Calculated properties

At the r2SCAN+rVV10 level, Na₂Pb₃US₆ [C2/m] shows a cell volume per atom of 24.6 Å3/atom.
According to r2SCAN+rVV10 shifted to the HSE06 gap, rhombohedral HgZrSe$_2$ [R$\bar{3}$m] has a refractive index extrapolated to infinite wavelength of 3.65, an ε$_∞$ of 13.3, a RI at 589 nm of 4.19, a long-wavelength refractive-index anisotropy of 0.141, a Δn(589 nm) of 1.836 and a direct absorption onset at α = 1 μm⁻¹ of 0.58 eV.
At the r2SCAN level, Sr6CuRu2O12 [C2/m] shows a C$_{44}$ of 63.9 GPa, a C$_{55}$ of 63.4 GPa, a C$_{66}$ of 22.1 GPa, a C$_{15}$ of -0.1 GPa, a C$_{25}$ of 0.0 GPa and a C$_{35}$ of 0.4 GPa.
According to r2SCAN, BaCaAl4 [P-3m1] has a DOS(E$_F$) of 0.49 per eV per atom.
According to r2SCAN, Y11Ir4Zn9 [Cmmm] has a ΔE$_f$ of -0.56 eV atom⁻¹.
At the HSE06 level, monoclinic CuAuO$_2$ [C2/m] shows a calculated VBM–CBM gap of 0.00 eV.
At the r2SCAN level, orthorhombic CaPtAl$_4$ [Cmcm] shows an average atomic basin volume of calcium from Bader analysis of 13.5 Å³, an average atomic basin volume of platinum from Bader analysis of 37.1 Å³ and an average atomic basin volume of aluminum from Bader analysis of 15.4 Å³.
At the r2SCAN+rVV10 level, C6H8BKN4 [Cmc21] shows a K 3p orbital occupancy per atom of 6.0, a band center ε_3p − E$_{VBM}$ of occupied K states of -11.56 eV, a B 2p orbital occupancy per atom of 2.1, a band center ε_2p − E$_{VBM}$ of occupied B states of -2.92 eV, a C 2p orbital occupancy per atom of 2.9 and a band center ε_2p − E$_{VBM}$ of occupied C states of -3.93 eV.
At the r2SCAN+rVV10 level, trigonal Cs$_2$AgPuBr$_6$ [P$\bar{3}$m1] shows a saturation magnetisation μ_0M_s of 0.17 T.
At the r2SCAN+rVV10 level, monoclinic Tl$_2$AgYBr$_6$ [P2$_1$/c] shows a Br 4p orbital occupancy per atom of 5.4 and a band center ε_4p − E$_{VBM}$ of occupied Br states of -1.91 eV.
According to r2SCAN, tetragonal Pd$_5$InSi [P4/mmm] has a bare conduction-electron plasma energy E$_p$ of 5.27 eV, a smallest principal Drude plasma energy ħω_p of 5.20 eV, a −Re(ε)/Im(ε) at a wavelength of 633 nm of 0.27, a solar absorptance of an opaque sample of 37 %, a visible light transmittance of a 10 nm film of 21 % and a width of the photon-energy range with hyperbolic dispersion of 0.00 eV.
At the r2SCAN+U level, monoclinic Tl$_3$Mo$_{10}$O$_{30}$ [C2/m] shows a cell volume per atom of 14.6 Å3/atom.